Simulation summary

Task: estimate the r2SCAN result for LiGaS2 (I-42d).
Answer: electron density-of-states effective mass 0.39 m_0, valence-band DOS effective mass 0.95 m_0, minimum CB to CB+1 separation ΔE_min around the CBM 0.27 eV, m*e along the lightest axis 0.40 m_0, m*e along the heaviest axis 0.41 m_0 and absolute CBM offset between spin channels 0.00 eV